crystal, symmetry, system, theory, remark, result
Y3IrO, Cmcm, -, GGA-PBEsol, without LO-TO splitting, highest phonon wavenumber at q = 0 (without LO–TO splitting) 344 cm-1
Sc2NbVO8, Amm2, -, DFT-LDA, -, volume 13.0 Å³/atom
Pb4ZnCdSn2Te8, I4/mmm, -, r²SCAN, -, volume 32.5 Å³/atom
In2SnBr2I2, C2/m, "(110) facet, d_slab = 12.4 Å", rMS-RPBEl, -, ionisation energy 5.40 eV
Li5Sc3, Cmmm, -, GGA-PBEsol, -, D(E) averaged from about 0.4 eV below to about 0.4 eV above EF 1.222 states/eV per atom; polycrystalline shear modulus in the Voigt-Reuss-Hill approximation 15.69 GPa; E_VRH 39.83 GPa; Poisson's ratio (Voigt–Reuss–Hill average) 0.269; polycrystalline longitudinal elastic wave velocity vl 5.402 km s⁻¹; transverse sound velocity vt of the polycrystalline aggregate 3.037 km s⁻¹
BeZnSn2As4, I-42m, "neutral Zn vacancy, 32-atom cell, from the pure elements", AM05, doubtful: it includes the strain energy of another functional's geometry, defect formation energy 2.37 eV
CsNaCuP, P2_1/m, -, GGA-PBEsol, doubtful, low-frequency dielectric constant 13.1
BeZnS2, -, "(010) film, about 7 Å thick ({110} on the underlying cubic axes)", HSEsol, -, electron affinity (EA) 2.96 eV
Cd4ZnS4Te, I-4m2, "As_S center (next to 4 Cd), 1 in every 12 substituted", r²SCAN, -, a-axis lattice constant 4.139 Å; unit cell dimension c 30.36 Å; average distance from the dopant site to its 4 nearest neighbors 2.558 Å; change in cell volume per atom 0.603 %
AuAg3, Pnma, -, HSE, -, D(E) averaged from about 0.4 eV below to about 0.4 eV above EF 0.218 states/eV per atom
GaAl2P3, P3m1, "B_Ga center (site 2 of 2), 1 in every 8 substituted", r²SCAN, -, a-axis lattice constant 3.833 Å; unit cell dimension c 18.94 Å; average distance from the dopant site to its 4 nearest neighbors 2.103 Å; change in cell volume per atom -1.936 %
HfZrMoIr, F-43m, "(110) facet, d_slab = 6.9 Å", HSEsol+SOC, -, work function φ 4.47 eV